Simulation summary

According to HSE06, an oxygen vacancy with 2 nearby Hf replaced by 2 Al, near the interface of monoclinic HfO2(001) with amorphous SiO2 (at a depth of 0.7 Å in monoclinic HfO2 from interface 1) (remark: one site in one model; involves a charge at which the stack's own anions bond to each other; this method missed its lab check) has a transition level above valence band of monoclinic HfO2 (+2/0) of 1.30 eV.